HfTiO4 [I41/a, no. 88] | SCAN (remark: doubtful: it includes the strain energy of another functional's geometry) | formation energy referenced to the P42/nmc phases of HfO2 and TiO2 -56.08 meV atom⁻¹